Calculated properties

In8TeS2Se5 (space group Pm)
functional: HSE06+D3
calculated band gap: 1.30 eV

ScZn3AlO6 (space group R3m), neutral aluminum antisite on the zinc site (site 2 of 3), relative to the pure elements, supercell of 33 atoms
functional: DFT-HSE06
remark: doubtful: it includes the strain energy of another functional's geometry
formation enthalpy: -1.74 eV